Simulation summary

Calculations on AlRuO$_{4}$ in C2/m with DFT (r2SCAN) yield a spin polarisation of a current along its best direction of 0.0 %, a largest altermagnetic splitting of 0.00 eV and a mean altermagnetic splitting of 0.000 eV. With r2SCAN+rVV10, we obtain for K$_{2}$TaBr$_{6}$ in P2$_{1}$/c a spin polarisation of a current along its best direction of 0.0 %, a largest altermagnetic splitting of 0.00 eV, a mean altermagnetic splitting of 0.000 eV and a lead of the best altermagnetic order over the best other of -5.4 meV per magnetic atom. With DFT (r2SCAN), we obtain for Ba$_{2}$NiCoO$_{5}$ in C2 a spin polarisation of a current along its best direction of 0.0 %, a largest altermagnetic splitting of 0.00 eV, a mean altermagnetic splitting of 0.000 eV and a lead of the best altermagnetic order over the best other of -7.8 meV per magnetic atom. Calculations on pyrite cobalt disulfide with DFT (r2SCAN) yield a spin polarisation of a current along its best direction of 0.0 %, a largest altermagnetic splitting of 0.00 eV, a mean altermagnetic splitting of 0.000 eV and a lead of the best altermagnetic order over the best other of -85.2 meV per magnetic atom. With DFT (r2SCAN), we obtain for LiCuMnS$_{2}$ in P2/m a spin polarisation of a current along its best direction of 0.0 %, a largest altermagnetic splitting of 0.00 eV and a mean altermagnetic splitting of 0.000 eV. With DFT (r2SCAN), we obtain for Fe$_{2}$Ga$_{5}$ in I4/mmm a spin polarisation of a current along its best direction of 0.0 %, a largest altermagnetic splitting of 0.00 eV, a mean altermagnetic splitting of 0.000 eV and a lead of the best altermagnetic order over the best other of -170.3 meV per magnetic atom. Calculations on CsCr$_{2}$OS$_{2}$ in Pmma with r2SCAN+rVV10 yield a spin polarisation of a current along its best direction of 28 %, a largest altermagnetic splitting of 0.28 eV, a mean altermagnetic splitting of 0.052 eV and a lead of the best altermagnetic order over the best other of 1.8 meV per magnetic atom. With r2SCAN+U+rVV10, we obtain for γ-cobalt orthosilicate a spin polarisation of a current along its best direction of 0.0 %, a largest altermagnetic splitting of 0.00 eV, a mean altermagnetic splitting of 0.000 eV and a lead of the best altermagnetic order over the best other of -12.4 meV per magnetic atom.